r²SCAN+rVV10 predicts that initially bare W(110), after adsorbing 28.3 H per nm² (0.85 nm² cell) has an avg. Bader partial charge prior to modification, surface W binding 5 added H of -0.07 e, a Q_Bader (mean, after modification) of surface W bonded to 5 added H of 0.67 e, a d_bb(W–W), mean over intact back bonds, before modification, surface W bonded to 5 added H of 2.717 Å and a mean bond distance from surface W carrying 5 added H to its back-bonded W neighbours, intact bonds, after modification of 2.785 Å.
r²SCAN+rVV10 predicts that initially bare (10-10)-oriented AlN after a surface uptake of 9.7 × 10¹⁴ HCl/cm² (0.93 nm² cell) (remark: a rebuilt layer, which a real surface needn't reach) has an avg. Bader partial charge prior to modification, surface N binding 1 added H of -2.45 e, a Q_Bader (mean, after modification) of surface N bonded to 1 added H of -2.07 e, an initial mean bond distance to back-bonded Al neighbors, intact bonds, for surface N that takes up 1 added H of 1.829 Å and a post-modification average N–Al back-bond distance (unbroken bonds) at surface N sites with 1 added H of 1.891 Å.
r²SCAN+rVV10 gives initially bare wurtzite ZnO(10-10), after adsorbing 6.0 H per nm² (1.34 nm² cell) an avg. Bader partial charge prior to modification, surface O binding 1 added H of -1.24 e, a Q_Bader (mean, after modification) of surface O bonded to 1 added H of -1.26 e, an initial mean bond distance to back-bonded Zn neighbors, intact bonds, for surface O that takes up 1 added H of 1.885 Å and a post-modification average O–Zn back-bond distance (unbroken bonds) at surface O sites with 1 added H of 2.042 Å.
r²SCAN+rVV10 predicts that bare Cu(111) following iodine adsorption, 13.7 × 10¹⁴ cm⁻² I added (0.66 nm² cell) (remark: a rebuilt layer, which a real surface needn't reach; r2SCAN+rVV10's magnetism here may be an artefact) has a mean Bader charge on the unmodified surface, lifted Cu bonded to 3 added I of -0.03 e, a ⟨q_Bader⟩ after modification, lifted surface Cu bonded to 3 added I of 0.43 e, a mean length before the modification step of the back bonds to copper that remain intact, at a lifted surface copper atom bonded to 3 of the added iodine atoms of 2.517 Å and a mean interatomic distance r(Cu–Cu) in the intact back bonds once the surface is modified, for a lifted surface Cu with 3 added I attached of 2.455 Å.
r²SCAN+rVV10 gives the clean (100) surface of cubic TaN after uptake of 10.4 F atoms/nm² (0.77 nm² cell) (remark: r2SCAN+rVV10's magnetism here may be an artefact; the slab may be too thin; the starting surface has a lower form) an avg. Bader partial charge prior to modification, surface Ta binding 1 added F of 1.90 e, a Q_Bader (mean, after modification) of surface Ta bonded to 1 added F of 2.42 e, an initial mean bond distance to back-bonded N neighbors, intact bonds, for surface Ta that takes up 1 added F of 2.189 Å and a post-modification average Ta–N back-bond distance (unbroken bonds) at surface Ta sites with 1 added F of 2.203 Å.
r²SCAN+rVV10 predicts that bare Ni(100) following sulfur adsorption, 12.5 × 10¹⁴ cm⁻² S added (0.96 nm² cell) (remark: a rebuilt layer, which a real surface needn't reach; this coverage is unstable against its neighbours, or a lower structure was missed) has a mean Bader charge on the unmodified surface, lifted Ni bonded to 4 added S of -0.01 e, a ⟨q_Bader⟩ after modification, lifted surface Ni bonded to 4 added S of 0.53 e, a mean length before the modification step of the back bonds to nickel that remain intact, at a lifted surface nickel atom bonded to 4 of the added sulfur atoms of 2.450 Å and a mean interatomic distance r(Ni–Ni) in the intact back bonds once the surface is modified, for a lifted surface Ni with 4 added S attached of 2.710 Å.
r²SCAN+rVV10 gives initially bare Mo(100), after adsorbing 20.2 F per nm² (0.79 nm² cell) (remark: a rebuilt layer, which a real surface needn't reach; r2SCAN+rVV10's magnetism here may be an artefact) an avg. Bader partial charge prior to modification, surface Mo binding 1 added F of 0.05 e, a Q_Bader (mean, after modification) of surface Mo bonded to 1 added F of 0.19 e, a d_bb(Mo–Mo), mean over intact back bonds, before modification, surface Mo bonded to 1 added F of 2.700 Å and a mean bond distance from surface Mo carrying 1 added F to its back-bonded Mo neighbours, intact bonds, after modification of 2.755 Å.
r²SCAN+rVV10 predicts that an initially uncovered monoclinic-phase ZrO2 (-111) facet following adsorption of 10.5 HF per square nanometre (1.33 nm² cell) (remark: a rebuilt layer, which a real surface needn't reach) has a mean Bader charge on the unmodified surface, lifted Zr bonded to 5 added F of 2.65 e, a ⟨q_Bader⟩ after modification, lifted surface Zr bonded to 5 added F of 2.80 e, an average length on the unmodified surface of the back bonds to O that stay intact, for surface Zr later lifted and bonded to 5 added F of 2.281 Å and a mean intact Zr–O back-bond length after modification for a raised surface Zr atom bound to 5 added F of 2.140 Å.
r²SCAN+rVV10 predicts that a rearranged form of bare monoclinic HfO2(001), after replacing 8.5 O per nm² by S (1.05 nm² cell) (remark: a rebuilt layer, which a real surface needn't reach) has an avg. Bader partial charge prior to modification, surface Hf binding 2 added S of 2.66 e, a Q_Bader (mean, after modification) of surface Hf bonded to 2 added S of 2.50 e, an initial mean bond distance to back-bonded O neighbors, intact bonds, for surface Hf that takes up 2 added S of 2.145 Å and a post-modification average Hf–O back-bond distance (unbroken bonds) at surface Hf sites with 2 added S of 2.201 Å.
r²SCAN+rVV10 gives α-cristobalite SiO2(101) with 4.9 single silanols per nm², in which 3.7 OH per nm² have been replaced by F (1.63 nm² cell) an avg. Bader partial charge prior to modification, surface Si binding 1 added F of 3.35 e, a Q_Bader (mean, after modification) of surface Si bonded to 1 added F of 3.37 e, an initial mean bond distance to back-bonded O neighbors, intact bonds, for surface Si that takes up 1 added F of 1.618 Å and a post-modification average Si–O back-bond distance (unbroken bonds) at surface Si sites with 1 added F of 1.610 Å.
r²SCAN+rVV10 predicts that fluorinated bixbyite In2O3(111) (3.4 bridging F/nm²) after adsorption of 4.5 HF/nm² (1.78 nm² cell) (remark: a rebuilt layer, which a real surface needn't reach) has a mean Bader charge on the unmodified surface, lifted O bonded to 2 added H of -1.26 e, a ⟨q_Bader⟩ after modification, lifted surface O bonded to 2 added H of -1.22 e, an average length on the unmodified surface of the back bonds to In that stay intact, for surface O later lifted and bonded to 2 added H of 2.159 Å and a mean intact O–In back-bond length after modification for a raised surface O atom bound to 2 added H of 2.219 Å.
r²SCAN+rVV10 predicts that initially bare Si0.5Ge0.5(100), with buckled dimers (p(2×2)), after adsorbing 0.8 HCl per nm² (1.23 nm² cell) (remark: one random arrangement of the alloy) has an avg. Bader partial charge prior to modification, surface Ge binding 1 added H of -0.03 e, a Q_Bader (mean, after modification) of surface Ge bonded to 1 added H of 0.12 e, an initial mean bond distance to back-bonded Si neighbors, intact bonds, for surface Ge that takes up 1 added H of 2.468 Å and a post-modification average Ge–Si back-bond distance (unbroken bonds) at surface Ge sites with 1 added H of 2.425 Å.
r²SCAN+rVV10 gives 4H-SiC(0001), with one H on each top Si atom, after adsorbing 4.1 HF per nm² (0.98 nm² cell) (remark: a rebuilt layer, which a real surface needn't reach; on the hexagonally stacked one of this polytype's two terraces) an avg. Bader partial charge prior to modification, surface Si binding 1 added H of 2.88 e, a Q_Bader (mean, after modification) of surface Si bonded to 1 added H of 2.85 e, an initial mean bond distance to back-bonded C neighbors, intact bonds, for surface Si that takes up 1 added H of 1.883 Å and a post-modification average Si–C back-bond distance (unbroken bonds) at surface Si sites with 1 added H of 1.873 Å.
r²SCAN+rVV10 predicts that Si(100)-(2×1), with one OH and one H on each dimer, and every OH on the same side of the row, after replacing 2.5 OH per nm² by Cl (1.18 nm² cell) has an avg. Bader partial charge prior to modification, surface Si binding 1 added Cl of 0.81 e, a Q_Bader (mean, after modification) of surface Si bonded to 1 added Cl of 0.64 e, a d_bb(Si–Si), mean over intact back bonds, before modification, surface Si bonded to 1 added Cl of 2.379 Å and a mean bond distance from surface Si carrying 1 added Cl to its back-bonded Si neighbours, intact bonds, after modification of 2.375 Å.
r²SCAN+rVV10 gives a rearranged configuration of F-bearing a-Al2O3 after HF adsorption at 7.2 molecules/nm² (1.11 nm² cell) (remark: a rebuilt layer, which a real surface needn't reach; one patch of a glass that a learned potential made) an avg. Bader partial charge prior to modification, surface O binding 1 added H of -1.72 e, a Q_Bader (mean, after modification) of surface O bonded to 1 added H of -1.52 e, an initial mean bond distance to back-bonded Al neighbors, intact bonds, for surface O that takes up 1 added H of 1.781 Å and a post-modification average O–Al back-bond distance (unbroken bonds) at surface O sites with 1 added H of 1.803 Å.
r²SCAN+rVV10 predicts that the fluorinated (111) face of MgO with 13.1 bridging fluorine atoms per square nanometer, after exchange of 6.6 oxygen atoms per square nanometer for 2 F each (0.92 nm² cell) (remark: a rebuilt layer, which a real surface needn't reach) has a mean Bader charge on the unmodified surface, lifted Mg bonded to 2 added F of 1.76 e, a ⟨q_Bader⟩ after modification, lifted surface Mg bonded to 2 added F of 1.79 e, a mean length of the intact back bonds to F before the modification (lifted surface Mg bonded to 2 F of the added atoms) of 1.964 Å and a mean length of the intact back bonds to F after the modification (lifted surface Mg bonded to 2 F of the added atoms) of 2.018 Å.